Q: What does r²SCAN+rVV10 give for a single Al adatom on clean TiN(100)?
A: The minimum adatom–N distance in the ground-state adsorption geometry is 1.91 Å, the perpendicular height over the clean surface's highest atom, in the most favorable site is 1.85 Å, the Bader charge q in the most favorable site is 0.41 e and the absolute Hirshfeld spin moment of the adatom at its most stable site is 0.00 μB.

Q: What does r²SCAN give for an O atom (bonded to 1 In and 2 Ga at 1.85 to 2.28 Å) in low-density amorphous InGaZnO4 (5.53 g/cm³) (quenched sample no. 4, free of defects) (remark: such values missed their lab check; a learned potential made the glass)?
A: The ¹⁷O quadrupolar coupling constant C_Q is 5.63 MHz and the asymmetry parameter η of the electric field gradient tensor is 0.44.

Q: What does RPBE on r²SCAN geometries give for the midpoint of the slip by 1/2[1-11] on (110) in a random bcc W0.833Ti0.167 alloy (without segregation) (remark: not checked against measurements)?
A: The generalized stacking fault energy (GSFE) is 1535 mJ/m².

Task: estimate the harmonic transition-state theory on rev-vdW-DF2 result for the loss of one H atom from adsorbed CHCHCHCHCC to the Cu(111) surface, leaving CCHCHCHCC* and H* (remark: this method missed its lab check on barriers).
Answer: log10(kf/s⁻¹) at 200 °C 5.5, log10(kf/s⁻¹) at 300 °C 6.8, log10(kf/s⁻¹) at 400 °C 7.8 and log10 of the reverse reaction rate per site in s⁻¹ at unit coverages and 300 °C 7.2

Q: What does optB88-vdW//r²SCAN+rVV10 give for the reaction [C6H17N2Si]* + Ta(NMe2)5 → NMe2* + [C6H17N2Si]Ta(NMe2)4* (Ta(NMe2)5 = pentakis(dimethylamido)tantalum) at a full inhibitor layer of bis(dimethylamino)dimethylsilane (bound by SiMe2(NMe2)2 → SiC6H17N2* + ½ H2; 1.9 per nm²), less one molecule per cell, on bare (0001) face of ruthenium (1.57 nm² supercell) (remark: not checked against measurements; a structure isn't fully relaxed; from a constrained structure, not a true saddle)?
A: The ΔE‡ relative to the separated reactants is 1.79 eV and the transition-state energy relative to the adsorbed state is 3.20 eV.

Task: estimate the DD-PBE0 on HSE06 geometries result for the C_Si–Al_Si complex in alpha-quartz silica (space group P3221) (charge 0, spin 1/2, about C1 symmetry, nucleus: Si with 4 O at 1.60 to 1.66 Å, 1.66 Å from the atom with the most spin) (remark: the isotropic part lacks core polarization).
Answer: isotropic hyperfine interaction with the ²⁹Si nucleus 39.4 MHz and A_dip(²⁹Si) (A∥ = A_iso + 2A_dip) -0.63 MHz

Task: estimate the r²SCAN+rVV10 result for the etch step *MoCl2 + *Cl → MoCl3(g) (the Mo is an adatom, and takes Cl from the terrace) on Mo(110) with 3.6 Cl per nm² on its terrace (1.12 nm² cell) (remark: other bonds change too; the open-shell product is less sure).
Answer: ΔZPE of reaction with the products at infinite separation -0.05 eV

Task: estimate the HSE06-D3(BJ)//r²SCAN+rVV10 result for the reaction Hf(CH3)4* → Hf vacancy + Hf(CH3)4(g) at a top Hf atom (originally bonded to 5 F and 1 O) on amorphous-phase HfO2, θ(F) = 6.7 nm⁻² (1.19 nm² surface cell) (remark: not checked against measurements; a state may be metastable; one patch of a glass that a learned potential made; the surface is metastable, as it has a lower form).
Answer: energy cost of releasing the etch product from the surface into the gas phase 2.85 eV